First-principles data

With DFT-PBEsol, we obtain for Au9InSb2 (gold indium antimonide) [P-3m1, trigonal] a bulk modulus B of 133 GPa.
With DFT-PBEsol, we obtain for BaNi2Si (barium nickel silicide) [R-3m, rhombohedral] a bulk modulus B of 78 GPa.
Calculations on TiPt2S2Se4 [P3m1] with HSE06+D3(BJ) yield a bulk modulus B of 59 GPa.
With DFT-PBEsol, we obtain for Pd3Sn2S2 (palladium tin sulfide) [R-3m, rhombohedral] a bulk modulus B of 79 GPa.
Calculations on Ir2CrGaO8 [Immm] with DFT-PBEsol yield a bulk modulus B of 250 GPa.
Calculations on ordered CsK0.5Rb0.5AgP [Pm, monoclinic] with SevenNet-l3i5 (machine-learned potential) yield a bulk modulus B of 14 GPa.
Calculations on Ba2Ir2CoRhB4 [C222, orthorhombic] with HSEsol yield a bulk modulus B of 109 GPa.
With DFT-PBEsol, we obtain for Ca6Mg2O (calcium magnesium oxide) [Fm-3m, cubic] a bulk modulus B of 30 GPa.
With DFT-PBEsol, we obtain for MgPb2SSe2 [Cmc21, orthorhombic] a bulk modulus B of 43 GPa.
With PET-OMat-S (machine-learned potential), we obtain for Ti2ZnSn [I-4m2] a bulk modulus B of 105 GPa.
With PET-MAD-S 1.6 (machine-learned potential), we obtain for Ta3Ge4Si2 [C222] a bulk modulus B of 148 GPa.
With CAM-B3LYP, we obtain for KCa2TaO5 [Immm] a bulk modulus B of 122 GPa.
With Stillinger-Weber (force field), we obtain for Hg7S2Se3Te2 [R3m, rhombohedral] a bulk modulus B of 51 GPa.
With DFT-PBEsol, we obtain for CsLiS (cesium lithium sulfide) [R-3m, rhombohedral] a bulk modulus B of 6 GPa.
With PET-MAD-S 1.6 (machine-learned potential), we obtain for Li2LaInTe4 (lithium lanthanum indium telluride) [P2/m, monoclinic] a bulk modulus B of 33 GPa.
With PET-MAD-S 1.6 (machine-learned potential), we obtain for Zr5Pt3 [P-4m2] a bulk modulus B of 130 GPa.
Calculations on ZnPt5 [C2/m] with PET-MAD-S 1.6 (machine-learned potential) yield a bulk modulus B of 201 GPa.
Calculations on MgHgSnPbP4 [I-4, tetragonal] with PET-MAD-S 1.6 (machine-learned potential) yield a bulk modulus B of 59 GPa.
With DFT-PBEsol, we obtain for intermetallic TaZnRhAl [F-43m, cubic] a bulk modulus B of 187 GPa.
Calculations on La2SSeH2 [P-3m1, trigonal] with vdW-DF3-opt2 yield a bulk modulus B of 79 GPa.
With DFT-PBEsol, we obtain for L10 TiAl a bulk modulus B of 121 GPa. Experimentally, TiAl (γ, P4/mmm) has a bulk modulus of 111 GPa.
With MACE-MPA-0+D3(BJ) (machine-learned potential), we obtain for ordered Zr0.5Ti0.5Br4 [P2, monoclinic] a bulk modulus B of 13 GPa.
Calculations on L12 SnPt3 [Pm-3m, cubic] with DFT-PBEsol yield a bulk modulus B of 231 GPa.
Calculations on ordered InSb0.5P0.5 [Cm, monoclinic] with PET-MAD-S 1.6 (machine-learned potential) yield a bulk modulus B of 52 GPa.
Calculations on ordered MgGe0.5Si0.5P2 [I-4, tetragonal] with PET-OMat-S (machine-learned potential) yield a bulk modulus B of 67 GPa.
With rVV10, we obtain for AlAsGeSe [P3m1, trigonal] a bulk modulus B of 33 GPa.
With DFT-PBEsol, we obtain for HfMoN2 (hafnium molybdenum nitride) [Pnnm, orthorhombic] a bulk modulus B of 311 GPa.
Calculations on intermetallic RhAlCu6 [P4/mmm, tetragonal] with DFT-PBEsol yield a bulk modulus B of 173 GPa.
With PET-OMAD-S (machine-learned potential), we obtain for Pb3SeTe2 [P-3m1, trigonal] a bulk modulus B of 43 GPa.
With DFT-PBEsol, we obtain for ScCuSSe [C2/m, monoclinic] a bulk modulus B of 70 GPa.
With PET-OMat-S (machine-learned potential), we obtain for intermetallic Y4NiCu3 [P4/mmm, tetragonal] a bulk modulus B of 72 GPa.
With DFT-PBEsol, we obtain for NaAgTe (sodium silver telluride) [Cmme, orthorhombic] a bulk modulus B of 18 GPa.